rVV10 run on ZnAlGaSiAs4 (I-4) finished: average volume per atom = 23.2 Å³/atom
optB88-vdW run on Ir5Ca2B4 (#69) finished: DOS within ~0.4 eV of EF = 0.339 states/eV per atom
HISS run on VZr2Hf2N5 (#12), (110) surface plane, 11.9 Å film finished: computed VBM–CBM gap = 0.00 eV
DFT-HSE06 run on Ba2CdZnO2S2 (P3m1) finished: computed VBM–CBM gap = 3.20 eV